First-principles data

the gas-phase dissociative ionization e⁻ + HfF2(NH2) → HfF(NH2)⁺ + F + 2 e⁻ by B2GP-PLYP-D3(BJ)//ωB97X-D3(BJ) (remark: not checked against measurements) → thermochemical threshold energy at 0 K 13.63 eV
the gas-phase dissociative electron attachment e⁻ + GaMe2(dmae) → GaMe(dmae) + CH3⁻, dmae: 2-dimethylaminoethoxo by r²SCAN-D4//ωB97X-D3(BJ) (remark: not checked against measurements) → thermochemical threshold energy at 0 K 3.15 eV
gas-phase dissociative ionization e⁻ + MoCl5(NHtBu) → MoCl5 + NHtBu⁺ (rearranged) + 2 e⁻ by PBE0-D3(BJ)//ωB97X-D3(BJ) (remark: not checked against measurements; the neutral has a lower form) → thermochemical threshold energy at 0 K 6.30 eV
gas-phase ion-pair formation e⁻ + GeCl3(Me-amd) → GeCl3⁻ + Me-amd⁺ (rearranged) + e⁻, Me-amd: N,N'-dimethylacetamidinato by PBE0-D3(BJ)//ωB97X-D3(BJ) (remark: not checked against measurements) → thermochemical threshold energy at 0 K 7.68 eV
gas-phase ion-pair formation e⁻ + Ga(SiMe3)Cl2 → Ga(SiMe3)Cl⁺ (rearranged) + Cl⁻ + e⁻ by B2GP-PLYP-D3(BJ)//ωB97X-D3(BJ) (remark: not checked against measurements) → thermochemical threshold energy at 0 K 6.18 eV
gas-phase electron-impact dissociative ionization e + CBrI2 → CBrI⁺ + I + 2e by r²SCAN-D4//ωB97X-D3(BJ) (remark: not checked against measurements) → thermochemical threshold energy at 0 K 10.16 eV
gas-phase dissociative ionization e⁻ + SiH3(CH2SiMe3) → SiH2(CH2SiMe3)⁺ (rearranged) + H + 2 e⁻ by ωB97M-V//ωB97X-D3(BJ) (remark: not checked against measurements) → thermochemical threshold energy at 0 K 9.91 eV
gas-phase ion-pair formation e⁻ + Mn(MeCp)(CO) → Mn(CO)⁺ + MeCp⁻ + e⁻ by PBE0-D3(BJ)//ωB97X-D3(BJ) (remark: not checked against measurements) → thermochemical threshold energy at 0 K 8.33 eV